compound  method  remark  electron barrier height [eV]  hole barrier height [eV]
VSb₂/4H-SiC (0001̄) stack  r²SCAN with HSE06 band edges  this method failed its lab check  1.67  1.46